Simulation summary

We ran PBE+D3 on trirutile cobalt tantalate (remark: D3 may have made this false) and found that its ε_inf is 6.72.
When praseodymium scandate (PrScO3) (Pnma, #62) (r2SCAN-optimized structure) is calculated with r²SCAN with independent particles and HSE06's gap, the ε_inf is 4.17.
We ran r²SCAN on samarium phosphate (SmPO4) (P2_1/c, #14) (at the r2SCAN+D4 geometry) and found that its ε_inf is 3.32.
We ran HSE on rocksalt rubidium chloride (Fm-3m, #225) and found that its ε_inf is 2.20. Experimentally, it has an electronic permittivity of 2.19.